DFT results

Calculations on TiO2-HfO2-ZrO2 glass (27 mol% HfO2 and 27 mol% ZrO2, balance TiO2) with r2SCAN (remark: a learned potential made the glass) yield a static relative permittivity εr of 25.9.
Calculations on Hf0.51Al0.49O1.41N0.23 glass with r2SCAN with HSE06's shift (remark: a learned potential made the glass) yield a theoretical band gap energy by the Tauc method of 4.66 eV and a refractive index at 633 nm of 2.013.
With r2SCAN with HSE06's shift, we obtain for In2O3-Al2O3-SnO2 glass (molar ratio 73.4:10.1:16.5) (remark: a learned potential made the glass) a refractive index at 633 nm of 2.072.
Calculations on ZrO2-Nb2O5-Al2O3 glass (molar ratio 73.4:16.5:10.1) with r2SCAN+rVV10 (remark: a learned potential made the glass) yield a gravimetric density of 4.988 g/cm³, a Young's modulus of 121 GPa, an average cation CN of 6.05, an average bond distance of 2.057 angstrom and a formation energy of -3.36 eV per atom.
Calculations on Hf0.4Al0.35Zr0.25O0.78N0.69 glass with r2SCAN+rVV10 (remark: a learned potential made the glass) yield a gravimetric density of 6.790 g/cm³, a Young's modulus of 161 GPa, an average cation CN of 5.23, an average bond distance of 2.055 angstrom and a formation energy of -2.56 eV per atom.
Calculations on SnO2-Ga2O3-Al2O3 glass (molar ratio 57.1:25.7:17.1) with r2SCAN+rVV10 (remark: a learned potential made the glass) yield a gravimetric density of 5.486 g/cm³, a Young's modulus of 134 GPa, an average cation CN of 5.12, an average bond distance of 1.954 angstrom and a formation energy of -2.15 eV per atom.
With r2SCAN with HSE06's shift, we obtain for S72Ge20As8 glass (remark: a learned potential made the glass) a refractive index at 1550 nm of 2.097.
With r2SCAN+rVV10, we obtain for Nb2O5-La2O3 glass (molar ratio 88:12) (remark: a learned potential made the glass) an average cation CN of 5.79, an average bond distance of 2.047 angstrom and a formation energy of -2.96 eV per atom.
Calculations on In2O3-SnO2-ZnO glass (29.7 mol% ZnO and 29 mol% In2O3, balance SnO2) with r2SCAN (remark: a learned potential made the glass) yield a static relative permittivity εr of 15.1.
With r2SCAN, we obtain for Se48Ge35As17 glass (remark: a learned potential made the glass) a static relative permittivity εr of 13.7.
With r2SCAN with HSE06's shift, we obtain for Nb2O5-Ga2O3-SiO2 glass (molar ratio 72.9:14:13.1) (remark: a learned potential made the glass) a theoretical band gap energy by the Tauc method of 4.19 eV and a refractive index at 633 nm of 2.087.
With r2SCAN with HSE06's shift, we obtain for La0.6Hf0.23Sc0.17O0.91N0.47 glass (remark: a learned potential made the glass) a theoretical band gap energy by the Tauc method of 3.32 eV and a refractive index at 633 nm of 2.332.
Calculations on La2O3-Al2O3-HfO2-Sc2O3 glass (molar ratio 35.8:20.3:37.4:6.5) with r2SCAN (remark: a learned potential made the glass) yield a static relative permittivity εr of 20.1.
With r2SCAN, we obtain for glassy Co53B25Fe22 (remark: a learned potential made the glass) a gravimetric density of 7.919 g/cm³, an average atomic coordination of 12.0, an average bond distance of 2.396 angstrom and a formation energy of -0.00845 eV per atom.
With r2SCAN, we obtain for As20Sb20Se60 glass (remark: a learned potential made the glass) a static relative permittivity εr of 17.1.
Calculations on SiO2-BaO-ZrO2 glass (molar ratio 50:34:16) with r2SCAN (remark: a learned potential made the glass) yield a static relative permittivity εr of 10.3.